Calculated properties

Ta2NbP3(10-10) slab (space group R32), slab thickness = 9.9 Å by PBEsol -> surface energy σ 2.79 J/m^2
ordered In0.25Al0.75P0.75As0.25(0 1 0) slab (space group Cm), slab thickness = 7.9 Å by r2SCAN -> surface energy σ 0.88 J/m^2
cadmium germanium nitride(0 1 0) slab (space group Pna21), slab thickness = 3.4 Å by r2SCAN -> surface energy σ 1.44 J/m^2
Cu4Si(1 1 0) slab (space group I4/m), slab thickness = 7.9 Å by r2SCAN -> surface energy σ 1.75 J/m^2